Computed values

Compound & Symmetry & System & Method & Remark & Result \\
\hline
tetragonal SrCoSn2Ge & #107 & - & optB88-vdW & doubtful: it includes the strain energy of another functional's geometry & formation energy from the elements -0.40 eV per atom \\
monoclinic GaTeS & #14 & - & r²SCAN & - & ρ 5.125 g/cm^3; average nearest-neighbor distance ⟨d_NN⟩ 2.431 Å; unit-cell parameter a 6.769 Å; length of lattice vector b 5.706 Å; cell angle beta (conventional cell) 91.28 deg; average distance from the Ga site to its 5 nearest neighbors 2.602 Å \\
monoclinic Ge2H4O2SSe & #7 & under 2 GPa pressure & rVV10 & - & volume per atom 13.6 Å³ per atom \\
monoclinic HfZr2NbSe8 & #10 & - & rev-vdW-DF2 & - & average distance from the Nb site to its 6 nearest neighbors 2.637 Å \\